DFT results

| formula | space group | functional | mean atomic volume [A^3/atom] |
|---|---|---|---|
| monoclinic V4Al6Ca5O24 | C2 | HSE06 | 12 |
| tetragonal Ru4Ni2Ca2KP6 | I4/mmm | r²SCAN | 17 |